Q: What does r2SCAN give for an O atom (bonded to 1 In, 2 Ga and 1 Zn; 3.73 Å from the defect) at interstitial H (charge -1; as H on metal; nearest metals In at 1.8 Å, In at 2.8 Å, Zn at 3.1 Å, Ga at 3.1 Å and Zn at 3.3 Å) in a-InGaZnO4 cooled at a rate of 270 × 10¹² K/s (remark: such values missed their lab check; a learned potential made the glass; usually not the lowest form at this charge)?
A: The ¹⁷O quadrupole coupling constant (C_Q) is 3.34 MHz and the η_Q is 0.78.